{"formula": "C19 Hf26 Mo4 N13 Nb2", "sg": "No. 47", "xc": "r2SCAN meta-GGA", "net magnetization [μB per atom]": 0.00}
{"formula": "NbRu", "sg": "P4/mmm", "xc": "r2SCAN meta-GGA", "net magnetization [μB per atom]": 0.21}
{"formula": "FeB-type LaSi", "sg": "Pnma", "xc": "r²SCAN+rVV10", "net magnetization [μB per atom]": 0.00}
{"formula": "lanthanum iron oxide La₃FeO₆", "sg": "No. 36", "xc": "HSE06 hybrid DFT", "remark": "the magnetic order is undecided", "net magnetization [μB per atom]": 0.50}
{"formula": "HfCo2Si2", "sg": "P4/nmm", "xc": "r2SCAN meta-GGA", "net magnetization [μB per atom]": 0.00}
{"formula": "Cd1 Li2 S4 Si1", "sg": "No. 5", "xc": "r2SCAN meta-GGA", "net magnetization [μB per atom]": 0.00}
{"formula": "barium bismuth ruthenium oxide BaBi₂Ru₈O₂₄", "sg": "No. 11", "xc": "r²SCAN+rVV10", "net magnetization [μB per atom]": 0.00}
{"formula": "lithium manganese hafnium oxide Li₂MnHfO₄", "sg": "No. 76", "xc": "r²SCAN+U", "net magnetization [μB per atom]": 0.00}
{"formula": "Na-Mg-Pt compound Na₂MgPt₃", "sg": "No. 194", "xc": "r2SCAN meta-GGA", "net magnetization [μB per atom]": 0.00}
{"formula": "CoPd7", "sg": "I4/mmm", "xc": "r2SCAN meta-GGA", "net magnetization [μB per atom]": 0.55}
{"formula": "Rh3Bi2Te", "sg": "Cmcm", "xc": "r2SCAN meta-GGA", "net magnetization [μB per atom]": 0.00}
{"formula": "Ga3 Ge2 O14 Sb1 Sr3", "sg": "No. 150", "xc": "r2SCAN meta-GGA", "net magnetization [μB per atom]": 0.00}
{"formula": "Ag2 Au1 Ga6 Li3 O12", "sg": "No. 12", "xc": "r2SCAN meta-GGA", "net magnetization [μB per atom]": 0.00}
{"formula": "strontium scandium oxide Sr₂Sc₂O₅", "sg": "No. 12", "xc": "r2SCAN meta-GGA", "net magnetization [μB per atom]": 0.00}
{"formula": "mercury beryllium telluride HgBeTe₂", "sg": "No. 26", "xc": "r²SCAN+rVV10", "net magnetization [μB per atom]": 0.00}
{"formula": "Al1 Si1 Te3", "sg": "No. 162", "xc": "r²SCAN+rVV10", "net magnetization [μB per atom]": 0.00}
{"formula": "magnesium aluminum oxide MgAl₁₀O₁₅", "sg": "No. 143", "xc": "r2SCAN meta-GGA", "net magnetization [μB per atom]": 0.00}
{"formula": "Sc2Si", "sg": "I4/mcm", "xc": "r2SCAN meta-GGA", "remark": "the magnetic order is undecided", "net magnetization [μB per atom]": 0.60}
{"formula": "Zr-In-Ga-Sn compound Zr₅In₇Ga₅Sn₃", "sg": "No. 66", "xc": "r2SCAN meta-GGA", "net magnetization [μB per atom]": 0.00}
{"formula": "cesium neodymium terbium telluride Cs₂NdTbTe₄", "sg": "No. 10", "xc": "r2SCAN meta-GGA", "remark": "4f moments left out", "net magnetization [μB per atom]": 0.00}
{"formula": "sodium gold oxide Na₃AuO₃", "sg": "No. 136", "xc": "r2SCAN meta-GGA", "net magnetization [μB per atom]": 0.00}
{"formula": "gadolinium indium oxide GdIn₃₁O₄₈", "sg": "No. 3", "xc": "r2SCAN meta-GGA", "remark": "the magnetic order is undecided", "net magnetization [μB per atom]": 0.09}
{"formula": "Ge2 I24 Mn13", "sg": "No. 147", "xc": "r²SCAN+U+rVV10", "remark": "the magnetic order is undecided", "net magnetization [μB per atom]": 1.51}
{"formula": "hafnium vanadium oxide HfV₂O₇", "sg": "No. 14", "xc": "r2SCAN meta-GGA", "net magnetization [μB per atom]": 0.00}
{"formula": "GdBeGe", "sg": "P63/mmc", "xc": "r2SCAN meta-GGA", "net magnetization [μB per atom]": 2.56}
{"formula": "V-Ni-Be compound VNi₂Be", "sg": "No. 194", "xc": "GGA-PBEsol", "net magnetization [μB per atom]": 0.00}
{"formula": "cesium bismuth oxide CsBiO₂", "sg": "No. 57", "xc": "r2SCAN meta-GGA", "net magnetization [μB per atom]": 0.00}
{"formula": "tin niobium oxide SnNbO₄", "sg": "No. 65", "xc": "r²SCAN+rVV10", "net magnetization [μB per atom]": 0.00}
{"formula": "copper nickel iridium telluride CuNi₄₀IrTe₃₂", "sg": "No. 6", "xc": "r2SCAN meta-GGA", "net magnetization [μB per atom]": 0.00}
{"formula": "Hf-Fe-Al compound HfFe₃Al₂", "sg": "No. 164", "xc": "r2SCAN meta-GGA", "net magnetization [μB per atom]": 0.00}
{"formula": "As4 In2 Si1 Zn1", "sg": "No. 82", "xc": "r2SCAN meta-GGA", "net magnetization [μB per atom]": 0.00}
{"formula": "tantalum rhenium oxide TaReO₆", "sg": "No. 1", "xc": "r2SCAN meta-GGA", "net magnetization [μB per atom]": 0.00}